DFT results

VCuMgO₄ (Cmcm, #63), point defect Cl_O (4-fold site), 1/16 substitution; evGW@r2SCAN; calculated maximum gap around the Fermi energy 3.152 eV; calculated gap between the highest occupied and lowest unoccupied levels 3.152 eV